| Crystal | Symmetry | System | Theory | Remark | Result |
|---|---|---|---|---|---|
| Pb3ZrTi2O9 | Pm | -0.8% biaxial strain in the (010) plane | PBE | doubtful | conduction-band effective mass 1.16 mₑ |
| TaMoS$_2$Se$_2$ | Pm, #6 | - | PBE+D3(BJ) | - | atomic volume 19.0 Å³/atom |
| ZB indium arsenide | - | +1.5% uniaxial strain along [111] | PBEsol | - | strain energy 1.632 meV/atom; uniaxial stress (tension positive) 1.288 GPa |
| ZrPCl | P3m1, #156 | - | r2SCAN+rVV10 | - | directional harmonic mean hole mass ⟨1/m$_h$*⟩⁻¹ 1.257 mₑ |